At the hybrid DFT (HSE06) level, a neutral interstitial hydrogen atom (H<sub>i</sub>) in PdBiTe (space group P2<sub>1</sub>3) (cell size N<sub>atoms</sub> = 24) shows an electronic DOS in a window of about ±0.4 eV centered on the Fermi energy of 0.349 states/eV per atom. According to DFT (r2SCAN), a neutral germanium vacancy defect (VGe) (site 8 of 8) in TaNb<sub>2</sub>MoGe<sub>8</sub> (space group Pm) (cell size N<sub>atoms</sub> = 24) has a mean outward NN displacement Δr around the defect of -0.027 Å and a maximum host-atom displacement of 0.127 Å. At the hybrid DFT (HSE06) level, the (100) surface of LaPtAuSi2 (space group P4/nmm) (8.6 Å film) shows a WF of 4.18 eV. According to DFT-PBEsol, Ti substituting for Al in Mg2AgAlTe4 (space group I-42m) (1 in 5) has a substitution energy of 0.61 eV. At the WC level, In substituting for Sn in AgCu4Sn (space group F-43m) (1 in 4) (remark: doubtful: it includes the strain energy of another functional's geometry) shows a substitution energy of 0.02 eV. According to r2SCAN+rVV10, a neutral nickel-on-palladium antisite defect (NiPd) (next to 4 Fe, 2 Ni and 6 Pd) in FePd<sub>2</sub>Ni (space group P2/m) (32-atom cell, chemical potentials of the pure elements) (remark: doubtful: it includes the strain energy of another functional's geometry) has an E<sub>f</sub> of -0.01 eV. According to BEEF-vdW, Zr<sub>2</sub>TiN (space group Immm) has a calculated bandgap of 0.00 eV. At the DFT (r2SCAN) level, a neutral iridium vacancy defect (VIr) (site 2 of 5) in CrIr<sub>5</sub> (space group Amm2) (cell size N<sub>atoms</sub> = 36) shows a mean outward NN displacement Δr around the defect of -0.034 Å and a maximum host-atom displacement of 0.076 Å.